{"formula": "clean Al(111)", "case": "band of the Ru-C stretch of CH2 bonded to C and Ru (mixed with the skeletal bend at C bonded to three C and Ru; the lower in wavenumber of 2 such; one mode per cell) at the reacting site after the step Ru(dmbd)(CO)3 → Ru(dmbd)(CO)2* + CO* (dmbd = 2,3-dimethylbutadiene), 1.1 nm² cell", "xc": "r²SCAN+rVV10", "remark": "such values missed their lab check in r2SCAN+rVV10; the product may have lower forms", "ω_harm [cm-1]": 318, "harmonic frequency of the deuterated isotopologue (D replacing H) [cm-1]": 301}
{"formula": "hafnon (HfSiO4)", "case": "interstitial Pd, in the growth that favours it most, with chemical potentials relative to the elements of 0 eV for Pd", "xc": "r²SCAN with HSE06 band edges", "remark": "a lower state may be missing; not checked against measurements", "formation energy at the VBM for charge state +2 [eV]": -0.20, "formation energy at the VBM for charge state +1 [eV]": 2.14, "formation energy at the VBM for charge state 0 [eV]": 5.58, "formation energy at the VBM for charge state -1 [eV]": 11.56, "formation energy at the VBM for charge state -2 [eV]": 16.66, "formation energy at the VBM for charge state -3 [eV]": 23.62}
{"formula": "amorphous In-Ga-O with In:Ga = 1:5", "case": "Ga atom (bonded to 4 O at 1.81 to 1.86 Å) (the lower in coupling of 2 such), defect-free, quenched sample 3", "xc": "LAK on r²SCAN geometries", "remark": "such values missed their lab check; a learned potential made the glass", "⁷¹Ga C_Q [MHz]": -16.7}
{"formula": "O vacancy with 2 N in place of 2 O beside it near the interface of SiO2 on the polar faces of GaN", "case": "0.7 Å into the amorphous SiO2 from interface 1, the Ga face, (0001), of GaN against SiO2", "xc": "HSE06 hybrid DFT", "remark": "one site in one model; the defect moves or rebonds away from this site", "net spin moment of the cell at charge 0 [μ_B]": 0.00}
{"formula": "amorphous 1:1:4 indium-gallium-zinc oxide", "case": "Ga atom (bonded to 4 O; 2.76 Å from the defect) at interstitial H (charge -1; as a hydroxyl; nearest metals Zn at 2.3 Å, Zn at 2.7 Å, Zn at 2.7 Å, Ga at 2.8 Å and In at 2.8 Å)", "xc": "LAK on r²SCAN geometries", "remark": "such values missed their lab check; a learned potential made the glass; metals trap two of the electrons, and in HSE06 such forms are almost never as stable as charge +1; includes a lasting rearrangement of the glass; the sign means little, as η is near 1", "⁷¹Ga C_Q [MHz]": -5.8}
{"formula": "wurtzite AlN", "case": "defect pair of Sc replacing Al and a N self-interstitial, charge +2, spin 1/2, about Cs symmetry, nucleus: Sc with 6 N at 2.00 to 2.34 Å, part of the defect, 2.33 Å from the atom with the most spin", "xc": "r²SCAN on HSE06 geometries", "remark": "not checked against measurements", "⁴⁵Sc quadrupolar coupling constant CQ [MHz]": -44.8}
{"formula": "an extra O atom in amorphous Ti35Al15N50", "case": "mean over cells, no tunneling", "xc": "r²SCAN + harmonic transition-state theory", "remark": "not checked against measurements; the glass itself settled at a saddle, which makes this unsure; one hop may have a higher saddle; a most stable site has a host atom moved to another place, and a lower one may have been missed; leaves out a cell with no converged saddle; for H in metallic glasses such barriers are mostly above the measured ones; a learned potential made the glass; may be off by several orders of magnitude", "diffusion coefficient at 25 °C as log₁₀(D/(m²/s))": -61.3, "diffusion coefficient at 100 °C as log₁₀(D/(m²/s))": -50.3, "diffusion coefficient at 400 °C as log₁₀(D/(m²/s))": -30.8}
{"formula": "surface-hydroxylated α-Al2O3(0001) with bridge-bonded OH at an areal density of 15.3 nm⁻²", "case": "band of the bend of OH bonded to two Al and Zn (mixed with the bend of OH bonded to two Al; the highest in wavenumber of 3 such; one mode per cell) at the reacting site after the step O-SiMe3* + ZnEt2 → O-ZnEt* + SiMe3Et (earlier: SiMe3(NMe2) binds at O-H and loses NMe2 as HNMe2), 1.4 nm² cell", "xc": "DFT (PBEsol)", "remark": "not checked against measurements; another conformer than in r2SCAN+rVV10; the product may have lower forms", "infrared band strength per cell for out-of-plane polarisation [km/mol]": 0.6}
{"formula": "monoclinic ZrO2", "case": "Tc replacing Zr, net spin 2 μB at charge +1 and 3 μB at charge 0", "xc": "r2SCAN meta-GGA", "remark": "such values missed their lab check", "structural relaxation energy of the q = +1 state from the atomic positions of the q = 0 state [eV]": 1.16, "SHR in charge state +1, from the geometry of charge state 0": 28, "1D effective phonon energy ħΩ, charge +1, +1/0 CCD [meV]": 36, "structural relaxation energy of the q = 0 state from the atomic positions of the q = +1 state [eV]": 1.39, "SHR in charge state 0, from the geometry of charge state +1": 44, "1D effective phonon energy ħΩ, charge 0, +1/0 CCD [meV]": 27}
{"formula": "BH2(ads) → BH(ads) + H(ads) on the Rh(100) surface", "xc": "harmonic transition-state theory on rev-vdW-DF2", "remark": "this method missed its lab check on barriers", "base-10 logarithm of the forward reaction rate constant in s⁻¹ at 200 °C": 11.9, "base-10 logarithm of the forward reaction rate constant in s⁻¹ at 300 °C": 12.2, "base-10 logarithm of the forward reaction rate constant in s⁻¹ at 400 °C": 12.4, "log10 of the site-normalized backward rate constant in s⁻¹ at unit coverages, 300 °C": 10.2}
{"formula": "amorphous In-Ga-O with In:Ga = 2:1", "case": "O atom (neighbours Ga at 1.88 Å (which has 5 O), In at 2.03 Å (4 O), In at 2.28 Å (6 O), In at 2.31 Å (6 O); 3.87 Å from the defect) at an O vacancy (charge +2; the missing O was bonded to 2 In and 1 Ga; nearest metals Ga at 2.0 Å, In at 2.0 Å, In at 2.5 Å, In at 3.4 Å and In at 3.4 Å)", "xc": "LAK with a full core hole on r²SCAN geometries", "remark": "such values missed their lab check; a learned potential made the glass", "change in oxygen K-edge X-ray absorption onset energy from that of the same atom without the defect [eV]": -0.52, "O K-edge absorption centroid shift relative to the same atom without the defect [eV]": -0.14}
{"formula": "amorphous Ga-Zn oxide (Ga:Zn = 2:1)", "case": "O atom (bonded to 3 Ga; 3.46 Å from the defect) at interstitial H (charge -1; as a hydroxyl; nearest metals Ga at 2.4 Å, Zn at 2.5 Å, Zn at 2.7 Å, Ga at 3.2 Å and Ga at 3.2 Å)", "xc": "HSE06 on r²SCAN geometries", "remark": "such values missed their lab check; a learned potential made the glass; metals trap two of the electrons", "electric quadrupole coupling constant C_Q of the O-17 nucleus [MHz]": 5.41}
{"formula": "bixbyite In2O3", "sg": "Ia-3", "case": "Zn on In's site next to Zr on In's site, charge +1, spin 1/2, on the In site with 6 O at a mean 2.19 Å and the In site with 6 O at a mean 2.19 Å, about C1 symmetry, nucleus: Zr with 6 O at 2.06 to 2.19 Å, part of the defect, 6.17 Å from the atom with the most spin", "xc": "PBEsol on HSE06 geometries", "remark": "the isotropic part lacks core polarization", "⁹¹Zr anisotropic hyperfine coupling constant b (A∥ = a + 2b) [MHz]": -0.21}
{"formula": "amorphous 2:1:3 indium-gallium-zinc oxide", "case": "Zn atom (neighbours O at 1.94, 1.97 and 2.03 Å; H at 1.67 Å; nearest metal Zn at 2.91 Å; 1.67 Å from the defect) at interstitial H (charge -1; as H on metal; nearest metals Zn at 1.7 Å, Ga at 1.8 Å, In at 2.6 Å, Ga at 3.0 Å and Zn at 3.0 Å)", "xc": "LAK ΔSCF on r²SCAN geometries", "remark": "not checked against measurements; a learned potential made the glass; usually not the lowest form at this charge; without the cell's charged background, about 0.2 eV higher per unit of positive charge", "Zn 2p XPS binding energy shift vs. the mean over Zn atoms in the defect-free film [eV]": -0.08}
{"formula": "diamond-cubic Ge", "case": "defect pair of substitutional In and a vacancy, at the measured lattice, charge -2, spin 1/2, about C2h symmetry, nucleus: In with 6 Ge at 2.83 to 2.86 Å, part of the defect, 2.85 Å from the atom with the most spin", "xc": "HSE06 hybrid DFT", "remark": "probably depends on the cell's size; sensitive to the k-mesh; the isotropic part lacks core polarization", "A_iso(¹¹⁵In) [MHz]": -270, "axial hyperfine parameter b for indium-115 (with A∥ = a + 2b) [MHz]": 2.46}
{"formula": "scission of surface-bound Ti(HI)(NH)I3 into surface-bound Ti(NH)I3 and HI on the N/Ti termination of TiN(100)", "xc": "rev-vdW-DF2", "TS Ti···I distance (bond cleavage) [Å]": 3.90, "magnitude of the TS imaginary frequency with the slab atoms held fixed [cm-1]": 80, "Bader charge on the adsorbate in the transition state (net) [e]": -0.92, "ZPE difference between transition state and initial state [eV]": -0.02}
{"formula": "interstitial Cl near the interface of amorphous Al2O3 on amorphous InGa3Zn2O8", "case": "1.3 Å into the amorphous InGa3Zn2O8 from interface 2, bonded to 1 Ga + 1 In + 1 Zn at charge +1, bonded to 1 Ga + 1 Zn at charge -1", "xc": "TASK", "remark": "one site in one model; a metastable level in HSE06; the glass itself may hold the carrier; includes a wider rearrangement of the stack; involves a charge at which the stack's own anions bond to each other; the defect moves or rebonds away from this site; not converged with the cell's size; the same calculation in HSE06 missed its lab check", "trap energy ET − EV for the +1/0 transition, with respect to the a-InGa3Zn2O8 valence band [eV]": 0.96}
{"formula": "bilayer of MoSiGeN4 (N-Si-N-Mo-N-Ge-N from the bottom) on MoSiGeN4 (N-Ge-N-Mo-N-Si-N from the bottom) in AbBcBbA CbBaBbC stacking", "case": "sites lettered from the bottom, anions in capitals", "xc": "HSE06 on r²SCAN+rVV10 geometries", "remark": "not checked against measurements", "energy of the valence band top at the Gamma point measured from the vacuum level above [eV]": -6.157, "layer-resolved VBM weight (layer 1, numbered bottom to top) [%]": 50, "layer-resolved VBM weight (layer 2, numbered bottom to top) [%]": 50, "conduction band edge at K with respect to the vacuum level above the slab [eV]": -4.295, "fraction of the CBM state localized on layer 1 from the bottom [%]": 50, "fraction of the CBM state localized on layer 2 from the bottom [%]": 50}
{"formula": "monoclinic Hf0.75Zr0.25O2, space group P21/c, doped with gadolinium (6.25% of cation sites) and containing 1.56% compensating oxygen vacancies", "case": "stress-free, one quasi-random Hf23Zr7Gd2O63 cell", "xc": "r²SCAN+rVV10", "lattice parameter β of the monoclinic cell [deg]": 99.2, "cell volume normalised by the number of cation sites [Å^3]": 35.03}
{"formula": "hydroxylated wurtzite ZnO(0001), with 5.6 bridging OH per nm²", "case": "Si atom (in C3H9Si; bonded to 3 C, and to O of the surface) of reacted SiHMe3 (split into C3H9Si (on O) and H (on Zn)), coverage 0.92 per nm²", "xc": "r²SCAN ΔSCF on r²SCAN+rVV10 geometries", "remark": "not checked against measurements; the slab has an unscreened polarization field; other products may be lower", "core-level Si 2p3/2 binding-energy shift (relative to Si bonded to H and 3 C in gaseous SiHMe3) [eV]": -2.51, "initial-state part of the Si 2p3/2 shift (relative to Si bonded to H and 3 C in gaseous SiHMe3) [eV]": -1.44, "final-state (screening) part of the Si 2p3/2 shift (relative to Si bonded to H and 3 C in gaseous SiHMe3) [eV]": -1.07}
{"formula": "amorphous Ga2O3", "case": "O atom (bonded to 3 Ga; 2.43 Å from the defect) at an O vacancy with one H 2.6 Å away (charge -1; as H on metal; the missing O was bonded to 4 Ga; the metals nearest to the vacant site are Ga at 1.5 Å, Ga at 1.8 Å, Ga at 2.3 Å, Ga at 2.3 Å and Ga at 3.3 Å)", "xc": "r2SCAN meta-GGA", "remark": "not checked against measurements; a learned potential made the glass; metals trap two of the electrons; without the cell's charged background, about 0.2 eV higher per unit of positive charge; with the core hole its sign may differ", "ΔEB(O 1s, initial state) with respect to the pristine-film O average [eV]": -0.42, "defect-induced initial-state shift in the O 1s binding energy of the same atom [eV]": 0.33}
{"formula": "amorphous In-Ga-Zn oxide (In:Ga:Zn = 4:1:1)", "case": "In atom (neighbours O at 2.12, 2.14, 2.15, 2.17 and 2.24 Å; H at 2.07 Å; nearest metal In at 3.18 Å; 2.07 Å from the defect) at an O vacancy holding two H (charge +2; as one H on metal and a hydroxyl; the missing O was bonded to 3 In; nearest metals In at 2.1 Å, In at 2.1 Å, In at 2.2 Å, In at 3.0 Å and In at 3.5 Å)", "xc": "LAK on r²SCAN geometries", "remark": "such values missed their lab check, which had only other elements; a learned potential made the glass; the structure isn't a minimum in HSE06; the sign means little, as η is near 1", "¹¹⁵In quadrupole coupling C_Q (eQV_zz/h) [MHz]": -102, "quadrupolar asymmetry": 0.96}
{"formula": "4H-SiC", "sg": "P63mc", "case": "B on C's site next to P on C's site, 4H polytype, charge +1, spin 1/2, on the quasi-cubic site of C and the quasi-cubic site of C, about C1 symmetry, nucleus: Si with 3 C at 1.88 to 1.89 Å and 1 B at 1.94 Å, 1.94 Å from the atom with the most spin, mean of 2 alike", "xc": "DD-PBE0 on HSE06 geometries", "N↑ − N↓ in the atom's Voronoi cell [electrons]": 0.005}
{"formula": "monoclinic HfO2(010) sandwiched between TiN(001) electrodes", "case": "N atom (bonded to 5 Ti at 2.04 to 2.09 Å; 2.7 Å from the defect's centre; 2.2 Å into the electrode from the electrode's outer plane) at Si on Ti's site (0.5 Å outside the electrode's outer plane) in a stack", "xc": "LAK ΔSCF on r²SCAN geometries", "remark": "atoms' shifts narrowly missed their lab check; one small model of the interface; the stack has a lower, rebuilt form", "change in the same atom's N 1s binding energy on introducing the defect [eV]": -0.49}
{"formula": "reaction Al(Me-amd)(CH3)2* → Al(Me-amd)(CH3)* + CH3* on Al/Cu-terminated η2-CuAl(001) (axes b < c < a)", "case": "Me-amd: N,N'-dimethylacetamidinate", "xc": "RPBE//rev-vdW-DF2", "remark": "this method puts whole depositions too far uphill", "ΔEr (each adsorbed species calculated separately) [eV]": -0.87}
{"formula": "ferroelectric orthorhombic (Pca2_1) ZrO2 with 1.56% uncompensated oxygen vacancies (per O site)", "case": "(001) film at +2% biaxial strain, Zr32O63 cell, uniform polarization reversal through the tetragonal structure", "xc": "DFT-LDA", "remark": "not checked against measurements", "energy difference between the reversed and initial states at fixed dopant positions [meV per formula unit]": 0.2, "ferroelectric polarization Ps along c, half of the total reversal 2P_s [μC cm⁻²]": 52.0}
{"formula": "WS2", "sg": "No. 194", "case": "2H polytype, in tension along [10-10], other stresses relaxed", "xc": "rev-vdW-DF2", "true stress at 1% tensile strain [GPa]": 2.22, "true stress at 2.5% tensile strain [GPa]": 5.32, "true stress at 5% tensile strain [GPa]": 9.92, "true stress at 7.5% tensile strain [GPa]": 13.8, "true stress at 10% tensile strain [GPa]": 17.2, "true stress at 12.5% tensile strain [GPa]": 20.0}
{"formula": "an As dangling bond (backed by two Ga and one As) near the interface of Al2O3 on As-terminated GaAs(001)", "case": "1.2 Å into the GaAs from interface 1, the upper As-terminated (001) face of GaAs against Al2O3, total charge 0, reaction: As• + HF → As-F + H", "xc": "RPBE + transition-state theory with a kT/h prefactor", "remark": "one path at one site in one model; the released atom ends up bonded, not free; an end point may not be fully relaxed; more than one step, with one saddle converged; not checked against measurements", "log10 k_−1 (k_−1 in s⁻¹, reverse step, ZPE-corrected) at 125 °C": 1.9, "log10 k_−1 (k_−1 in s⁻¹, reverse step, ZPE-corrected) at 400 °C": 6.6}
{"formula": "monoclinic HfO2", "sg": "No. 14", "case": "defect pair of Nb replacing Hf and S replacing O, in its lowest form at each charge", "xc": "DD-r²SCAN", "remark": "not checked against measurements", "Ω_rel for q = -1 with EF at the valence-band maximum [Å^3]": 5.0, "relaxation volume in charge state -1 with the Fermi level at the conduction band minimum [Å^3]": 3.7}
{"formula": "InGaZnO4", "sg": "No. 10", "case": "defect pair of N replacing O and N replacing O, Ga and Zn ordered in rows, charge -1, spin 1/2, on the O site with 2 Ga and 2 Zn at a mean 2.03 Å and the O site with 2 Ga and 2 Zn at a mean 2.03 Å, about C1 symmetry, nucleus: Ga with 4 O at 1.87 to 2.19 Å and 1 N at 1.91 Å, 1.91 Å from the atom with the most spin", "xc": "DD-PBE0 on HSE06 geometries", "remark": "the isotropic part lacks core polarization", "isotropic hf interaction constant a of ⁶⁹Ga [MHz]": -128, "axial hyperfine coupling constant b of ⁶⁹Ga (with A∥ = a + 2b) [MHz]": 1.71}
{"formula": "reaction Ti(CH3)Cp2* → Ti(CH3)(Cp)* + (Cp)* on Si-terminated C49-TiSi2(021) (axes a < c < b)", "xc": "r²SCAN+rVV10//rev-vdW-DF2", "remark": "this method puts whole depositions too far uphill", "ΔEr (each adsorbed species calculated separately) [eV]": -0.56}
{"formula": "OH⁻-mediated Si–N bond scission in the SiCN model cluster SiF3-N(CH3)SiH3 in water", "case": "3 further explicit waters, etchant at 1 mol/L, associative path", "xc": "r²SCAN-D4/SMD//B3LYP-D4", "remark": "this method missed its lab check; ωB97M-V's Si-N barriers are far below those from measured etch rates", "largest free energy barrier at 25 °C measured from the reactants or any preceding minimum [kJ mol⁻¹]": 35.4, "log10 of the pseudo-first-order Eyring rate constant per bond in s⁻¹ at 25 °C and 1 mol/L etchant": 6.6}